Computed values

crystal & system & functional & remark & thermochemical threshold energy at 0 K [eV] \\
\hline
process ClF(g) + e⁻ → Cl(g) + F⁺(g) + 2e⁻ & - & PBE0-D3(BJ)//ωB97X-D3(BJ) & not checked against measurements & 19.97 \\
electron-attachment-induced cleavage of vapor-phase HNiPr$_{2}$ into neutral NiPr$_{2}$ and the atomic hydrogen anion & parent molecule: diisopropylamine & r²SCAN-D4//ωB97X-D3(BJ) & not checked against measurements & 3.05 \\
process e⁻ + NH$_{2}$Br → NHBr⁻ + H (DEA, gas phase, product anion as loosely associated fragments) & - & B2GP-PLYP-D3(BJ)//ωB97X-D3(BJ) & not checked against measurements & 2.24 \\
electron-attachment-induced cleavage of vapor-phase MoCl$_{3}$Br$_{2}$ into neutral MoCl$_{2}$Br$_{2}$ and the atomic chlorine anion & - & CCSD(T)//ωB97X-D3(BJ) & not checked against measurements; some of this molecule's thresholds have a large triples correction & -1.66 \\
Br⁻ + SO$_{2}$⁺ ion-pair channel of gas-phase SO$_{2}$Br under electron impact & - & CCSD(T)//ωB97X-D3(BJ) & not checked against measurements & 8.94 \\
dissociative electron ionisation of an isolated ZrH$_{2}$F molecule giving neutral ZrHF, H⁺ and 2 outgoing electrons & - & CCSD(T)//ωB97X-D3(BJ) & not checked against measurements & 16.80 \\
gas-phase dissociative electron attachment e⁻ + WOCl4(OMe2) → WCl4(OMe2)⁻ + O & - & ωB97M-V//ωB97X-D3(BJ) & not checked against measurements & 3.64 \\
Cl⁻ + MoCl(CO)$_{3}$⁺ ion-pair channel of gas-phase MoCl$_{2}$(CO)$_{3}$ under electron impact & - & B2GP-PLYP-D3(BJ)//ωB97X-D3(BJ) & not checked against measurements; a ground state's spin is unsure & 8.05 \\
dissociative electron ionisation of an isolated CH$_{2}$Br molecule giving neutral CHBr, H⁺ and 2 outgoing electrons & - & r²SCAN-D4//ωB97X-D3(BJ) & not checked against measurements; a ground state's spin is unsure & 18.03 \\
the gas-phase dissociative electron attachment e⁻ + CuCl(NH3) → Cu(NH3)⁻ + Cl & - & B2GP-PLYP-D3(BJ)//ωB97X-D3(BJ) & not checked against measurements & 4.68 \\
polar dissociation of an isolated MoO$_{2}$Cl(OH) molecule to MoO$_{2}$Cl⁺ and OH⁻ by electron impact & - & r²SCAN-D4//ωB97X-D3(BJ) & not checked against measurements & 12.28 \\
dissociative electron ionisation of an isolated MnOF$_{2}$ molecule giving neutral MnF$_{2}$, O⁺ and 2 outgoing electrons & - & B2GP-PLYP-D3(BJ)//ωB97X-D3(BJ) & not checked against measurements; the double hybrid and the other functionals disagree; spin-contaminated & 15.32 \\
the gas-phase ion-pair formation e⁻ + InMe(OSiMe3) → In(OSiMe3)⁺ + CH3⁻ + e⁻ & - & B2GP-PLYP-D3(BJ)//ωB97X-D3(BJ) & not checked against measurements & 8.95 \\
e + TaH$_{2}$Cl$_{2}$ → Cl + TaH$_{2}$Cl+ + 2e (dissociative ionization, gas phase) & - & B2GP-PLYP-D3(BJ)//ωB97X-D3(BJ) & not checked against measurements & 12.78 \\
F atom elimination from ReOF$_{3}$ upon gas-phase electron capture to leave the ReOF$_{2}$⁻ anion & - & r²SCAN-D4//ωB97X-D3(BJ) & not checked against measurements; a ground state's spin is unsure & 2.80 \\
the gas-phase dissociative ionization e⁻ + GaOCl → GaCl⁺ + O + 2 e⁻ & - & ωB97M-V//ωB97X-D3(BJ) & not checked against measurements & 12.81 \\